Computed values

[PBE0-D3(BJ) on r2SCAN+rVV10 geometries] amorphous-phase HfO2, reaction Hf-O + H2S → Hf-SH + H-O of one molecule with one Hf-O bond, one representative bond, d(Hf–O) = 2.01 Å, forming ∠Hf–O–Hf = 104° and 137°, attacked Hf bound to 5 O, leaving O to 3 Hf (remark: the same calculation in r2SCAN+rVV10 missed its lab check on reaction energies; a learned potential made the glass; other bonds change too; the search is unsure in glasses with a metal; the attacked bond doesn't fully break): reaction energy (from the free gas and the empty glass, negative if favourable) = 2.01 eV
[r2SCAN] low quartz (silicon(IV) oxide), aluminum atom occupying a silicon lattice site neighboring an aluminum atom occupying a silicon lattice site, lowest-energy configuration for each charge state (remark: the supercell may bias an open shell's anisotropy; not checked against measurements): slope of the formation energy with tensile biaxial strain in the (001) plane (charge -1, Fermi level at the valence band top) = -91 meV/%, slope of the formation energy with tensile strain under uniaxial stress along [100] (charge -1, Fermi level at the valence band top, minimum over orientations) = -52 meV/%, slope of the formation energy with tensile strain under uniaxial stress along [100] (charge -1, Fermi level at the valence band top, maximum over orientations) = -28 meV/%